{"formula": "amorphous Si3N4 with surface densities of 4.3 NH2 and 4.3 NH per nm²", "case": "reaction N-H* + Ru(EtCp)(dmpd) → N-Ru(EtCp)* + Hdmpd (Ru(EtCp)(dmpd) = (2,4-dimethylpentadienyl)(ethylcyclopentadienyl)ruthenium) at a full inhibitor layer of acetic acid (bound by AcOH + NH2* → C2H3O2* + NH3; 4.3 per nm²), less one molecule per cell,, 1.16 nm² of surface per supercell", "xc": "r2SCAN+rVV10", "remark": "not checked against measurements; from a constrained structure, not a true saddle; its edge-sharing tetrahedra may be unusually reactive; one patch of a glass that a learned potential made; the slab has a lower form", "apparent activation energy relative to the separated reactants [eV]": 2.16, "activation barrier from the adsorbed state [eV]": 3.17, "change in transition-state energy due to the inhibitor (inhibited − uninhibited, most favorable site on each) [eV]": 1.85}